{"compound": "Sc4Au2CuGa", "space_group": "R-3m", "system": "(11-20) surface, 7.0 Å film", "method": "DFT-PBEsol", "surface energy [J/m2]": 1.31}
{"compound": "BaLi2SiTe4 (100)", "space_group": "I-42m, no. 121", "system": "3.7 Å film", "method": "DFT-PBEsol", "surface energy [J/m2]": 0.34}
{"compound": "Sc3Au2Ga4", "space_group": "C2/m", "system": "(001) surface, 7.3 Å film", "method": "HSE12s", "remark": "doubtful: it includes the strain energy of another functional's geometry", "surface energy [J/m2]": 1.17}
{"compound": "HHoO (110)", "space_group": "F-43m, no. 216", "system": "5.5 Å film", "method": "DFT (r2SCAN)", "surface energy [J/m2]": 1.14}
{"compound": "LaRuSn3", "space_group": "I4mm", "system": "(100) surface, 9.5 Å film", "method": "hybrid DFT (HSE06)", "remark": "doubtful: it includes the strain energy of another functional's geometry", "surface energy [J/m2]": 1.00}
{"compound": "RhCoZnSn", "space_group": "F-43m", "system": "(110) surface, 8.6 Å film", "method": "SevenNet-0 (machine-learned potential)", "surface energy [J/m2]": 1.18}
{"compound": "CuGaGe (110)", "space_group": "F-43m, no. 216", "system": "6.1 Å film", "method": "hybrid DFT (HSE06)", "remark": "doubtful: it includes the strain energy of another functional's geometry", "surface energy [J/m2]": 0.84}
{"compound": "IrPt2", "space_group": "P-3m1", "system": "(10-10) surface, 7.2 Å film", "method": "DFT-PBEsol", "surface energy [J/m2]": 2.30}
{"compound": "CaVGe3", "space_group": "P63/mmc", "system": "(10-10) surface, 21.3 Å film", "method": "r2SCAN+D3(BJ)-ATM", "surface energy [J/m2]": 1.13}
{"compound": "NbRhNi", "space_group": "Amm2", "system": "(010) surface, 7.2 Å film", "method": "hybrid DFT (HSE06)", "remark": "doubtful: it includes the strain energy of another functional's geometry", "surface energy [J/m2]": 2.65}
{"compound": "Ag2AlBO4", "space_group": "I-4", "system": "(100) surface, 4.8 Å film", "method": "optPBE-vdW", "remark": "doubtful: it includes the strain energy of another functional's geometry", "surface energy [J/m2]": 1.27}
{"compound": "Nb5Se4 (110)", "space_group": "I4/m, no. 87", "system": "20.9 Å film", "method": "PET-OMat-S (machine-learned potential)", "surface energy [J/m2]": 0.47}
{"compound": "Pd2Te", "space_group": "I4/mmm", "system": "(001) surface, 8.2 Å film", "method": "r2SCAN+rVV10", "surface energy [J/m2]": 1.33}
{"compound": "Ni3Cu", "space_group": "P4/mmm", "system": "(110) surface, 8.7 Å film", "method": "MEAM (force field)", "surface energy [J/m2]": 1.75}
{"compound": "Br2H2O2PbSr (010)", "space_group": "Cm, no. 8", "system": "4.0 Å film", "method": "DFT-PBEsol", "surface energy [J/m2]": 0.31}
{"compound": "Rb2TlBr3", "space_group": "Immm", "system": "(001) surface, 21.5 Å film", "method": "r2SCAN+rVV10", "remark": "doubtful: it includes the strain energy of another functional's geometry", "surface energy [J/m2]": 0.27}